Calculated properties

Compound; Space group; Case; Theory; Remark; Result
GaAlLi₂SSe₃; P1; -; TM; -; mh* (harmonic average over directions) 0.602 m_0
ilmenite-type MgGeO₃; -; -; optPBE-vdW; -; mh* (harmonic average over directions) 2.062 m_0
LaBaNaBr₆; P3; under biaxial strain of -1% in the (0001) plane; r²SCAN+D4; doubtful; mh* (harmonic average over directions) 1.854 m_0
RbCl₂; I4/mmm; under biaxial strain of +1.5% in the (110) plane; HSE; doubtful; mh* (harmonic average over directions) 1.875 m_0
SnCl₃Br; Pmn2₁; at 2 GPa; r²SCAN; -; mh* (harmonic average over directions) 1.660 m_0
WMg₃N₄; C2/m; under biaxial strain of +0.5% in the (001) plane; GGA-PBEsol; -; "mh* (harmonic average over directions) 0.734 m_0; ΔE vs. the undeformed cell 0.233 meV atom⁻¹; average of the two in-plane principal stresses (tension taken as positive) 0.715 GPa"
NbScSrBaO₆; R3; -; LAK; doubtful; mh* (harmonic average over directions) 2.737 m_0
AlOBr; Pmmn; -; rVV10; -; "mh* (harmonic average over directions) 1.096 m_0; polycrystalline shear modulus in the Voigt-Reuss-Hill approximation 32.50 GPa; modulus of elasticity (Hill average) 80.66 GPa; Poisson's ratio (Voigt–Reuss–Hill average) 0.241"